First-principles data

* In1 P1 in F-43m, In on P's site at the In core of the 90° Shockley partial, Burgers vector 1/6⟨112⟩, line along ⟨110⟩, glide plane (111), core structure: glide set, with the double-period reconstruction, one defect per 16.7 Å of line: DFT (r2SCAN) (remark: this method missed its lab check in Si) segregation energy to the dislocation for charge state 0, sign chosen so that positive means attraction 1.87 eV, segregation energy to the dislocation for charge state +1, sign chosen so that positive means attraction 1.98 eV
* Cd1 Te1 in F-43m, S_Te at the Te core of the 30° Shockley partial dislocation, b = (1/6)⟨112⟩, line along ⟨110⟩, gliding on (111), most stable core structure found, 18.5 Å of dislocation line per defect: HSE06 on r²SCAN geometries (remark: the same calculation in r2SCAN missed its lab check in Si) binding energy to the dislocation (positive = attractive) at a Fermi level 0.82 eV above the VBM 0.25 eV, binding energy to the dislocation (positive = attractive) at a Fermi level 1.46 eV above the VBM 0.16 eV
* Al1 N1 in P63mc, Al-site Na at a c-type TSD, screw dislocation, b = [0001], line parallel to b, lowest-energy core configuration found, 1 defect per 10.0 Å of dislocation length: dielectric-dependent r²SCAN hybrid on r²SCAN geometries (remark: the same calculation in r2SCAN missed its lab check in Si) segregation energy to the dislocation for charge state -2, sign chosen so that positive means attraction 3.78 eV
* C1 Si1 in P63mc, N interstitial at the Si core of the vacancy-type Frank partial, 4H polytype, b = 1/4[0001], ξ along ⟨11-20⟩, faulted (0001) plane, lowest-energy core among those searched, 12.3 Å line length per defect: DFT (r2SCAN) (remark: this method missed its lab check in Si; the clean core has a lower form, which was corrected for) binding energy to the dislocation (positive = attractive) at a Fermi level 0.57 eV above the VBM 5.61 eV, binding energy to the dislocation (positive = attractive) at a Fermi level 1.74 eV above the VBM 5.31 eV
* As1 Ga1 in F-43m, As-site Ge at the 30° Ga-core Shockley partial, Burgers vector 1/6⟨112⟩, line along ⟨110⟩, glide plane (111), core structure: glide set, with its core atoms paired along the line, one defect per 16.0 Å of line: DFT (r2SCAN) (remark: this method missed its lab check in Si; includes the potential of a charged line, which depends on the cell) binding energy to the dislocation (positive = attractive) at a Fermi level 0.18 eV above the VBM 0.58 eV, binding energy to the dislocation (positive = attractive) at a Fermi level 0.88 eV above the VBM 0.06 eV
* Al1 Sb1 in F-43m, Sb vacancy at the Al-core 30° Shockley partial, Burgers vector 1/6⟨112⟩, line along ⟨110⟩, glide plane (111), core structure: glide set, with its core atoms paired along the line, one defect per 17.5 Å of line: DFT (r2SCAN) (remark: this method missed its lab check in Si; includes the potential of a charged line, which depends on the cell) segregation energy to the dislocation for charge state -1, sign chosen so that positive means attraction 1.02 eV, segregation energy to the dislocation for charge state +1, sign chosen so that positive means attraction 1.11 eV
* ZnO in P63mc, Sn on Zn's site at the threading screw (c-type) dislocation, Burgers vector [0001], line along [0001], lowest core structure found, one defect per 10.4 Å of line: dielectric-dependent r²SCAN hybrid on r²SCAN geometries (remark: the same calculation in r2SCAN missed its lab check in Si; the core shifts or is rebuilt, so it depends on the defects' spacing) segregation energy to the dislocation for charge state +2, sign chosen so that positive means attraction 1.14 eV
* GaSb in F-43m, Mg on Ga's site at the Sb core of the 30° Shockley partial, Burgers vector 1/6⟨112⟩, line along ⟨110⟩, glide plane (111), core structure: glide set, with its core atoms paired along the line, one defect per 17.3 Å of line: DFT (r2SCAN) (remark: this method missed its lab check in Si; includes the potential of a charged line, which depends on the cell) segregation energy to the dislocation for charge state -1, sign chosen so that positive means attraction 0.46 eV